Calculated properties

PET-MAD-S 1.6 (machine-learned potential) predicts that Sn<sub>4</sub>In<sub>2</sub>CuAu (space group No. 156) has a lowest zone-centre optic mode frequency (negative when imaginary) of 37.29 cm⁻¹.